r2SCAN predicts that the wurtz-stannite Ag₂CdS₄Si (010) surface has a surface energy of 0.22 J/m2.
r2SCAN predicts that the Fe₂Ga₃Mn₄ (105) surface [I4/mmm] has a surface energy of 1.44 J/m2.
r2SCAN predicts that the Ge₃Mg₂O₈ (101̄2) surface [P6₃mc] (remark: may be polar) has a surface energy of 1.39 J/m2.
r2SCAN predicts that the (100) surface of Ti4CO [I-4m2] has a surface energy of 1.91 J/m2.
r2SCAN gives the (131) surface of ScIn2 [Cmmm] a surface energy of 0.86 J/m2.
r2SCAN predicts that the CdS₄Zn₃ (102) surface [I4̄2m] has a surface energy of 0.51 J/m2.
r2SCAN+rVV10 predicts that the alpha-tetrafluoromethane (112̄) surface [C2/c] has a surface energy of 0.10 J/m2.
r2SCAN+rVV10 predicts that the (112) surface of ZnCl2 [I-42d] has a surface energy of 0.39 J/m2.
r2SCAN+rVV10 predicts that the AsCa₃N (121) surface [Pnma] has a surface energy of 1.06 J/m2.
PBEsol gives the Ag₂Au₃Zn₃ (110) surface [P4mm] a surface energy of 1.04 J/m2.
r2SCAN predicts that the Sb₃Sr (221̄) surface [C2/m] (remark: perhaps lowered by a distortion) has a surface energy of 0.41 J/m2.
r2SCAN predicts that the Al₂B₂Mn₃ (151) surface [Cmmm] has a surface energy of 2.06 J/m2.